DFT results

With DFT-PBEsol, we obtain for a (11-20)-oriented surface of MnFe₃ [R-3m, no. 166] (7.2 Å film) (remark: doubtful) a surface energy σ of 3.52 J/m^2.

With DFT-PBE, we obtain for a (11-20)-oriented surface of WC-type tantalum(III) nitride (7.4 Å film) a surface energy σ of 3.08 J/m^2.

Calculations on a (10-10)-oriented surface of elemental ruthenium (9.3 Å film) with DFT-PBEsol yield a surface energy σ of 3.42 J/m^2.

Calculations on a (11-20)-oriented surface of NbWMo [P3m1, no. 156] (6.7 Å film) with DFT-PBEsol yield a surface energy σ of 3.18 J/m^2.

With MACE-MPA-0 (machine-learned potential), we obtain for a (010)-oriented surface of PtPdSi [C2/m, no. 12] (3.9 Å film) (remark: doubtful) a surface energy σ of 1.27 J/m^2.

With EAM (force field), we obtain for a (10-10)-oriented surface of PdNi₂ [P-3m1, no. 164] (6.9 Å film) a surface energy σ of 1.70 J/m^2.

Calculations on a (010)-oriented surface of ferroelectric sodium nitrite (13.6 Å film) with DFT-r2SCAN yield a surface energy σ of 0.45 J/m^2.

With WC, we obtain for a (11-20)-oriented surface of RuNi [R-3m, no. 166] (9.1 Å film) (remark: doubtful: it includes the strain energy of another functional's geometry) a surface energy σ of 2.91 J/m^2.

With DFT-PBE, we obtain for a (110)-oriented surface of PbGe [F-43m, no. 216] (4.5 Å film) a surface energy σ of 0.41 J/m^2.

With BLYP, we obtain for a (010)-oriented surface of In₂GaAlN₄ [Cm, no. 8] (8.4 Å film) (remark: doubtful: it includes the strain energy of another functional's geometry) a surface energy σ of 1.28 J/m^2.

With PBE+D3, we obtain for the (0001) surface of beta-Sn3N4 [P63/m] (3.5 Å film) (remark: doubtful: it includes the strain energy of another functional's geometry) a surface energy σ of 0.99 J/m^2.

With PET-MAD-S 1.6 (machine-learned potential), we obtain for a (110)-oriented surface of gamma-titanium monoaluminide [P4/mmm, no. 123] (8.0 Å film) a surface energy σ of 1.90 J/m^2.

With DFT-PBEsol, we obtain for a (010)-oriented surface of Sn₂GeSi [Cm, no. 8] (5.5 Å film) a surface energy σ of 0.42 J/m^2.

Calculations on a (11-20)-oriented surface of Hg₂SeTe [P3m1, no. 156] (8.9 Å film) with DFT-PBEsol (remark: doubtful: it includes the strain energy of another functional's geometry) yield a surface energy σ of 0.12 J/m^2.

In experiments on ZrO2 (monoclinic, P21/c), the mean surface energy is 3.4 J/m² (surface enthalpy, anhydrous surface, averaged over facets, calorimetry on nanoparticles). Calculations on a (010)-oriented surface of zirconium(IV) oxide [Pnma, no. 62] (6.0 Å film) with DFT-PBEsol yield a surface energy σ of 0.51 J/m^2.

With DFT-PBEsol, we obtain for the (11-20) surface of GeSnPCl [R3m] (5.9 Å film) a surface energy σ of 0.42 J/m^2.

Calculations on a (100)-oriented surface of W₂Mo₃ [C2/m, no. 12] (6.4 Å film) with EAM (force field) yield a surface energy σ of 2.54 J/m^2.

Calculations on a (010)-oriented surface of Ru₂PtNi [C2/m, no. 12] (4.0 Å film) with SevenNet-l3i5 (machine-learned potential) yield a surface energy σ of 2.10 J/m^2.

Calculations on the (010) surface of ZrNb2 [Fmmm] (4.9 Å film) with ADP (force field) yield a surface energy σ of 1.19 J/m^2.

With DFT-PBEsol, we obtain for the (010) surface of TiPdSi2 [Pmc21] (9.5 Å film) a surface energy σ of 1.55 J/m^2.

Calculations on a (010)-oriented surface of iridium ditelluride [C2/m, no. 12] (6.0 Å film) with DFT-PBE (remark: doubtful: it includes the strain energy of another functional's geometry) yield a surface energy σ of 0.97 J/m^2.

Calculations on a (010)-oriented surface of NbWO₄ [Cmmm, no. 65] (14.1 Å film) with RPBE (remark: doubtful: it includes the strain energy of another functional's geometry) yield a surface energy σ of 0.78 J/m^2.

Calculations on a (10-10)-oriented surface of palladosilicide (dipalladium silicide) (5.6 Å film) with DFT-r2SCAN (remark: doubtful: it includes the strain energy of another functional's geometry) yield a surface energy σ of 1.59 J/m^2.

With PBE+D3, we obtain for the (001) surface of LiAg2 [P2/m] (6.7 Å film) a surface energy σ of 1.26 J/m^2.